Computed values

Formula & Case & Theory & Remark & ¹⁷O NMR quadrupolar coupling parameter C_Q [MHz] & Quadrupole asymmetry parameter η \\
\hline
a-InGaZnO$_4$ at a low density of 5.24 g/cm³ & O atom (bonded to 2 Ga and 1 Zn; 3.59 Å from the defect) at an O vacancy (charge 0; the missing O was bonded to 1 In, 2 Ga and 1 Zn; nearest metals Zn at 1.7 Å, Ga at 1.8 Å, Ga at 1.9 Å, In at 2.5 Å and Zn at 3.7 Å) & r²SCAN & such values missed their lab check; a learned potential made the glass & 3.60 & 0.61 \\